First-principles data

1. Hf4Fe3Ir (P4/mmm): PET-OMat-S (machine-learned potential) bulk modulus K 170 GPa